We ran HSE06@PBE on ZrSiC2 (P3m1, No. 156) (uniaxial strain ∥ [1-100]: +1%) and found that its calculated band gap is 1.43 eV. We ran PBEsol on ScLuF6 (P2/m) (remark: doubtful) and found that its volume is 12.8 Å³ per atom. We ran PBE on ordered Sn0.75Si0.25O2 (Cmmm, No. 65) (uniaxial strain ∥ [001]: +2%) and found that its mean electron mass is 0.18 electron masses. When TiCrCSi (R3m, No. 160) (in the TiMoCSi lattice) is calculated with PBEsol, the density of states within about 0.2 eV of the Fermi level is 0.898 states/eV per atom and the mean Fermi velocity is 2.398 10⁵ m/s.